amorphous 3:1:2 indium-gallium-zinc oxide, O atom (bonded to 2 In and 2 Zn; 3.37 Å from the defect) at an O vacancy (charge 0; the missing O was bonded to 3 In; nearest metals In at 1.9 Å, In at 1.9 Å, In at 2.3 Å, Zn at 3.5 Å and Zn at 3.5 Å)
functional: HSE06 on r2SCAN geometries
remark: such values missed their lab check; a learned potential made the glass
oxygen-17 quadrupolar coupling C_Q: -2.20 MHz

amorphous 1:4:1 indium-gallium-zinc oxide, O atom (bonded to 2 In and 1 Ga; 3.35 Å from the defect) at an O vacancy with one H 2.0 Å away (charge -1; as H on metal; the missing O was bonded to 1 In and 2 Ga; the metals nearest to the vacant site are Ga at 1.5 Å, In at 1.6 Å, Ga at 2.3 Å, Ga at 3.3 Å and Zn at 3.6 Å)
functional: LAK on r2SCAN geometries
remark: such values missed their lab check; a learned potential made the glass; metals trap two of the electrons, and in HSE06 such forms are almost never as stable as charge +1
oxygen-17 quadrupolar coupling C_Q: 5.32 MHz